Calculated properties

r²SCAN+rVV10 predicts that polar Pca2₁ ZrO2 containing Yb on 6.25% of cation sites together with compensating O-site vacancies on 1.56% of O sites (cell relaxed to zero stress, single Zr30Yb2O63 SQS, all units switched together via the tetragonal structure) (remark: 4f levels left out) has an average volume per cation in the transition-state structure of 34.14 Å³ and a calculated band-gap energy (at the transition state) of 4.13 eV.
r²SCAN+rVV10 gives wurtzite GaN with Zn on 16.7% of the cation sites and Zr on 16.7% of the cation sites ((0001) film at +2% biaxial strain, one quasi-random Ga32Zn8Zr8N48 cell) a volume/cation of 24.62 Å³, a ratio of lattice constants c/a of 1.537, an average internal parameter u of 0.3907 and a mean of the two in-plane normal stresses (positive in tension) of 6.2 GPa.
r²SCAN+rVV10 gives wurtzite GaN containing 8.33 at.% boron relative to total cations ((0001) film, +1% epitaxial strain, one Ga44B4N48 SQS supercell) a volume/cation of 21.86 Å³, a ratio of lattice constants c/a of 1.606, an average internal parameter u of 0.3792 and a mean of the two in-plane normal stresses (positive in tension) of 4.5 GPa.
r²SCAN+rVV10 gives polar Pca2₁ HfO2 containing La on 6.25% of cation sites together with compensating O-site vacancies on 1.56% of O sites ((111) film, +2% epitaxial strain, one Hf30La2O63 SQS supercell) a volume/cation of 34.55 Å³, a mean polar displacement of the anions from their fluorite sites of 0.255 Å and a mean of the two in-plane normal stresses (positive in tension) of 6.4 GPa.